1. Rb2KTlI4 (P2/m), neutral Li interstitial, 32-atom cell: DFT (PBEsol) total spin moment per cell 1 μB, highest spin magnetic moment among all atomic sites 0.200 μB